Simulation summary

- Ga2ScLa(1 1 0) (Fm-3m), 12.5-Å-thick slab: DFT-PBEsol electronic density of states near the Fermi level (within about 0.2 eV) 0.728 states/eV per atom
- MnMoNbTa (P4mm): DFT-PBEsol electronic density of states near the Fermi level (within about 0.2 eV) 0.704 states/eV per atom, Fermi-surface average of v_F 4.574 10⁵ m/s, polycrystalline shear modulus in the Voigt-Reuss-Hill approximation 87.76 GPa, Young's modulus E in the Hill approximation 234.6 GPa, C11 412.3 GPa, C12 157.3 GPa
- Al2Zr6P(10-10) (P-62m), 13.0-Å-thick slab: DFT-PBEsol electronic density of states near the Fermi level (within about 0.2 eV) 0.926 states/eV per atom
- InAuPd(11-20) (R-3m), 4.4-Å-thick slab: MS-B86bl electronic density of states near the Fermi level (within about 0.2 eV) 0.552 states/eV per atom
- Co2LuGe2 (I4/mmm): hybrid DFT (HSE06) electronic density of states near the Fermi level (within about 0.2 eV) 0.228 states/eV per atom
- SnRhRuY(1 1 0) (F-43m), 6.9-Å-thick slab: DFT-PBEsol electronic density of states near the Fermi level (within about 0.2 eV) 0.576 states/eV per atom
- IrBa6O2(0 1 0) (C2/m), 6.5-Å-thick slab: DFT (r2SCAN) electronic density of states near the Fermi level (within about 0.2 eV) 0.642 states/eV per atom
- WSi2C3(1 0 0) (Imm2), 9.1-Å-thick slab: optB88-vdW electronic density of states near the Fermi level (within about 0.2 eV) 0.292 states/eV per atom
- NiSn4 (P4/nbm), (100) surface, 6.3 Å film: HSE03 (remark: doubtful) electronic density of states near the Fermi level (within about 0.2 eV) 0.199 states/eV per atom
- NbCaB4(11-20) (P6/mmm), 9.3-Å-thick slab: r2SCAN+D3(BJ) electronic density of states near the Fermi level (within about 0.2 eV) 0.340 states/eV per atom
- SnZr2(1 0 0) (P4/nmm), 10.2-Å-thick slab: DFT-PBEsol electronic density of states near the Fermi level (within about 0.2 eV) 1.272 states/eV per atom
- AgAuZr4(1 1 0) (P4/mmm), 6.9-Å-thick slab: DFT (r2SCAN) electronic density of states near the Fermi level (within about 0.2 eV) 1.460 states/eV per atom